beta-Si3N4 in P63/m, Mn on Si's site, net spin 3 μB at charge 0 and 4 μB at charge -1 by HSE06 hybrid DFT (remark: such values missed their lab check) => PL band width W(0 K) for electron capture by the 0 state 0.62 eV, 0 K emission peak width (FWHM) for capture of a VBM hole by the -1 charge state 0.56 eV
low-cristobalite SiO$_{2}$(101) carrying 4.9 single (Q³) SiOH groups per 100 Å², reaction O-H* + SiMeCl3 → O-SiMeCl2* + HCl (first ligand exchange), 1.63 nm² cell by HSE06-D3(BJ)//r2SCAN+rVV10 (remark: r2SCAN+rVV10 missed its lab check on barriers) => forward barrier from the adsorbed state 0.87 eV, TS energy relative to isolated reactants 0.28 eV, reverse activation energy relative to the adsorbed products 1.28 eV, overall kinetic barrier (largest E$_{later}$ − E$_{earlier}$ over all pairs of states, counting desorption) 0.87 eV
tetragonal (P42/nmc) HfO2 with Y on 6.25% of the cation sites, Sc on 6.25% of the cation sites and compensating vacancies on 3.12% of the O sites, stress-free, one quasi-random Hf28Y2Sc2O62 cell by r2SCAN+rVV10 (remark: not checked against measurements; the tetragonal cell is distorted, and is tetragonal only on average) => shortest lattice parameter of the pseudocubic cell 5.091 Å, pseudocubic lattice parameter b$_{pc}$, with a$_{pc}$ ≤ b$_{pc}$ ≤ c$_{pc}$ 5.093 Å, largest pseudocubic lattice parameter 5.121 Å
amorphous HfO2 with 6.7 OH per nm², inhibitor layer of hexanethiol (bound by HexSH + OH* → C6H13S* + H2O), 1.19 nm² cell by rev-vdW-DF2//r2SCAN+rVV10 (remark: r2SCAN+rVV10 missed its lab check on layers' densities and losses; one patch of a glass that a learned potential made) => reaction energy per molecule for raising the grafting density from 0 to 0.8 nm⁻² -0.27 eV, reaction energy per molecule for raising the grafting density from 0.8 to 1.7 nm⁻² -0.28 eV, reaction energy per molecule for raising the grafting density from 1.7 to 2.5 nm⁻² 0.15 eV, reaction energy per molecule for raising the grafting density from 2.5 to 3.3 nm⁻² -0.24 eV
the gas-phase dissociative ionization e⁻ + SiFClBrI → SiClBrI⁺ + F + 2 e⁻ by CCSD(T)//ωB97X-D3(BJ) (remark: not checked against measurements) => thermodynamic energy threshold E$_{thr}$ at 0 K 13.92 eV
pristine (100) surface of TiN, reaction AlMe3 → C3H8Al* + H* (by C-H scission, with the H going to the surface's N; AlMe3 = trimethylaluminium), 1.16 nm² cell by rev-vdW-DF2//r2SCAN+rVV10 (remark: not checked against measurements; the product is barely a minimum) => final-state energy with products adsorbed, relative to reactants at infinite separation -0.34 eV
wurtzite AlN in P63mc, B on Al's site, in its lowest form at each charge by HSE06 hybrid DFT (remark: not checked against measurements) => change in defect formation energy at -1.5% volumetric strain under hydrostatic deformation, charge state +1, Fermi level at the VBM -96 meV, change in defect formation energy at +1.5% volumetric strain under hydrostatic deformation, charge state +1, Fermi level at the VBM 90 meV, ΔE$_{form}$ (-2% biaxial strain, (001) plane, q = +1, E$_{F}$ at VBM) -349 meV, ΔE$_{form}$ (+2% biaxial strain, (001) plane, q = +1, E$_{F}$ at VBM) 286 meV, change in defect formation energy at -1% strain under uniaxial stress along [100] for charge state +1, most favorable orientation, Fermi level at the VBM -111 meV, change in defect formation energy at +1% strain under uniaxial stress along [100] for charge state +1, most favorable orientation, Fermi level at the VBM 30 meV
reaction Ru(CH2CHCH2)2(cod)(g) + 39/2 O2(g) → Ru(s) + 14 CO2(g) + 11 H2O(g), cod: 1,5-cyclooctadiene by r2SCAN+rVV10//rev-vdW-DF2 (remark: this method missed its lab check, putting depositions too far uphill) => reaction energy (electronic) -80.57 eV, Gibbs reaction energy at 200 °C, all gases at 1 bar each -83.24 eV, Gibbs reaction energy at 300 °C, all gases at 1 bar each -83.88 eV, Gibbs reaction energy at 400 °C, all gases at 1 bar each -84.54 eV